[ωB97M-V//ωB97X-D3(BJ)] gas-phase dissociative ionization e⁻ + Mo(acac) → Mo⁺ + acac + 2 e⁻, acac: acetylacetonato (remark: not checked against measurements; a ground state's spin is unsure): 0 K thermochemical limit for the reaction = 10.05 eV
[r2SCAN-D4//ωB97X-D3(BJ)] the gas-phase dissociative electron attachment e⁻ + GaF3(SMe2) → GaF2(SMe2) + F⁻ (remark: not checked against measurements): 0 K thermochemical limit for the reaction = 2.14 eV
[CCSD(T)//ωB97X-D3(BJ)] gas-phase CF₃⁺ production via e⁻ + CH₂FCF₃ → CF₃⁺ + CH₂F + 2e⁻, parent molecule: 1,1,1,2-tetrafluoroethane: 0 K thermochemical limit for the reaction = 13.22 eV
[ωB97M-V//ωB97X-D3(BJ)] the gas-phase ion-pair formation e⁻ + APTES → CH3CH2OSi(CH2CH2)(OCH2CH3)2⁻ (rearranged) + CH2NH2⁺ + e⁻, parent molecule: (3-aminopropyl)triethoxysilane (remark: not checked against measurements): 0 K thermochemical limit for the reaction = 8.95 eV
[r2SCAN-D4//ωB97X-D3(BJ)] gas-phase dissociative electron attachment e⁻ + SnMe(CF3) → Sn(CF3) + CH3⁻ (remark: not checked against measurements): 0 K thermochemical limit for the reaction = 2.36 eV
[CCSD(T)//ωB97X-D3(BJ)] the gas-phase dissociative ionization e⁻ + GeCl3Br → GeCl3 + Br⁺ + 2 e⁻ (remark: not checked against measurements): 0 K thermochemical limit for the reaction = 14.90 eV
[B2GP-PLYP-D3(BJ)//ωB97X-D3(BJ)] gas-phase dissociative electron attachment e⁻ + Ir(hfac)(CO)2 → Ir(hfac)(CO)⁻ + CO, hfac: hexafluoroacetylacetonato (remark: not checked against measurements): 0 K thermochemical limit for the reaction = 0.55 eV
[r2SCAN-D4//ωB97X-D3(BJ)] gas-phase dissociative ionization e⁻ + C3H8 → nPr + H⁺ + 2 e⁻, parent molecule: propane: 0 K thermochemical limit for the reaction = 17.67 eV
[ωB97M-V//ωB97X-D3(BJ)] gas-phase dissociative ionization e⁻ + AsMe → As + CH3⁺ + 2 e⁻ (remark: not checked against measurements): 0 K thermochemical limit for the reaction = 12.14 eV
[PBE0-D3(BJ)//ωB97X-D3(BJ)] electron-attachment-induced NH₂ loss from gas-phase WO(NH₂)₂ giving WO(NH₂)⁻ (remark: not checked against measurements; a ground state's spin is unsure): 0 K thermochemical limit for the reaction = 3.35 eV
[B2GP-PLYP-D3(BJ)//ωB97X-D3(BJ)] gas-phase dissociative ionization e⁻ + SiEt(NMe2) → Si(NMe2)⁺ + C2H5 + 2 e⁻ (remark: not checked against measurements): 0 K thermochemical limit for the reaction = 9.14 eV
[ωB97M-V//ωB97X-D3(BJ)] gas-phase dissociative ionization e⁻ + SnMe3(NHtBu) → SnMe3⁺ + NHtBu + 2 e⁻ (remark: not checked against measurements): 0 K thermochemical limit for the reaction = 9.38 eV
[CCSD(T)//ωB97X-D3(BJ)] the gas-phase dissociative ionization e⁻ + RhMe(CO)3 → Rh(CO)3⁺ + CH3 + 2 e⁻ (remark: not checked against measurements): 0 K thermochemical limit for the reaction = 9.89 eV
[B2GP-PLYP-D3(BJ)//ωB97X-D3(BJ)] dissociative electron ionisation of an isolated Ti(O)H molecule into TiH⁺, atomic oxygen and 2 outgoing electrons (remark: not checked against measurements): 0 K thermochemical limit for the reaction = 13.70 eV
[ωB97M-V//ωB97X-D3(BJ)] gas-phase ion-pair formation e⁻ + SnMe3(iPr) → SnMe3⁻ + iPr⁺ + e⁻ (remark: not checked against measurements): 0 K thermochemical limit for the reaction = 8.33 eV
[PBE0-D3(BJ)//ωB97X-D3(BJ)] gas-phase ion-pair formation e⁻ + Fe(CO)3(OH2) → Fe(CO)2(OH2)⁻ (as loosely held pieces) + CO⁺ + e⁻ (remark: not checked against measurements; a ground state's spin is unsure): 0 K thermochemical limit for the reaction = 14.80 eV
[r2SCAN-D4//ωB97X-D3(BJ)] dissociation of an isolated NbI₂ molecule into NbI and I⁻ upon capture of a free electron (remark: not checked against measurements): 0 K thermochemical limit for the reaction = 0.47 eV
[r2SCAN-D4//ωB97X-D3(BJ)] polar dissociation of an isolated AlCl(PH₃) molecule to AlCl⁻ and PH₃⁺ by electron impact (remark: not checked against measurements): 0 K thermochemical limit for the reaction = 9.48 eV
[r2SCAN-D4//ωB97X-D3(BJ)] dissociative electron ionisation of an isolated CoF(CO)₂ molecule into Co(CO)₂⁺, atomic fluorine and 2 outgoing electrons (remark: not checked against measurements): 0 K thermochemical limit for the reaction = 12.04 eV
[PBE0-D3(BJ)//ωB97X-D3(BJ)] the gas-phase dissociative electron attachment e⁻ + SiHFClI → SiHClI + F⁻ (remark: not checked against measurements): 0 K thermochemical limit for the reaction = 2.98 eV
[r2SCAN-D4//ωB97X-D3(BJ)] the gas-phase dissociative electron attachment e⁻ + Ga(SMe)3 → Ga(SMe)2 + SMe⁻ (remark: not checked against measurements): 0 K thermochemical limit for the reaction = 1.53 eV
[ωB97M-V//ωB97X-D3(BJ)] gas-phase dissociative ionization e⁻ + TeEt2 → TeEt + C2H5⁺ + 2 e⁻ (remark: not checked against measurements): 0 K thermochemical limit for the reaction = 10.10 eV
[ωB97M-V//ωB97X-D3(BJ)] gas-phase dissociative electron attachment e⁻ + MoCp2(OH) → MoCp(OH) + Cp⁻ (remark: not checked against measurements): 0 K thermochemical limit for the reaction = 1.44 eV
[r2SCAN-D4//ωB97X-D3(BJ)] the gas-phase dissociative electron attachment e⁻ + ZnCl(hmds) → ZnCl⁻ + hmds, hmds: bis(trimethylsilyl)amido (remark: not checked against measurements): 0 K thermochemical limit for the reaction = 1.70 eV
[B2GP-PLYP-D3(BJ)//ωB97X-D3(BJ)] gas-phase dissociative electron attachment e⁻ + BMe(OH2) → B(OH2) + CH3⁻ (remark: not checked against measurements): 0 K thermochemical limit for the reaction = 3.90 eV
[B2GP-PLYP-D3(BJ)//ωB97X-D3(BJ)] Ca⁺ formation with allyl radical loss by electron impact in the gas phase (e + Ca(C3H5) → Ca⁺ + C3H5 + 2e) (remark: not checked against measurements): 0 K thermochemical limit for the reaction = 7.49 eV
[PBE0-D3(BJ)//ωB97X-D3(BJ)] gas-phase dissociative ionization e⁻ + Mo(acac) → Mo + acac⁺ (rearranged) + 2 e⁻, acac: acetylacetonato (remark: not checked against measurements; a ground state's spin is unsure): 0 K thermochemical limit for the reaction = 11.39 eV
[CCSD(T)//ωB97X-D3(BJ)] SiH₃⁺ + AsH₂ + 2e⁻ fragmentation channel of gas-phase AsH₂(SiH₃) under electron impact (remark: not checked against measurements): 0 K thermochemical limit for the reaction = 10.80 eV
[PBE0-D3(BJ)//ωB97X-D3(BJ)] the gas-phase dissociative ionization e⁻ + AlH3(NH3) → AlH2(NH3)⁺ + H + 2 e⁻ (remark: not checked against measurements): 0 K thermochemical limit for the reaction = 9.16 eV
[CCSD(T)//ωB97X-D3(BJ)] gas-phase ZrCl₃⁺ production via e⁻ + ZrCl₃(OSiH₃) → ZrCl₃⁺ + SiH₃O + 2e⁻ (remark: not checked against measurements): 0 K thermochemical limit for the reaction = 13.71 eV
[r2SCAN-D4//ωB97X-D3(BJ)] gas-phase dissociative ionization e⁻ + ZrF4(NMe3) → ZrF4 + NMe3⁺ + 2 e⁻ (remark: not checked against measurements): 0 K thermochemical limit for the reaction = 8.58 eV
[r2SCAN-D4//ωB97X-D3(BJ)] gas-phase dissociative electron attachment e⁻ + HfCp2(OH)2 → HfCp2(OH) + OH⁻ (remark: not checked against measurements): 0 K thermochemical limit for the reaction = 3.12 eV